Simulation summary

Compound, System, Functional, Remark, Kinetic barrier [eV], ΔE_rxn to the adsorbed products [eV], Reaction energy to the separated products [eV], by-product desorption energy [eV]
clean TiN(100) surface, "reaction C4H10N* → C4H9N + H* at a full inhibitor layer of butylamine (bound by BuNH2 → C4H10N* + ½ H2; 5.6 per nm²), 1.78 nm² cell", rev-vdW-DF2//r2SCAN+rVV10, r2SCAN+rVV10 missed its lab check on layers' densities and losses, 1.07, 1.04, 2.20, 1.17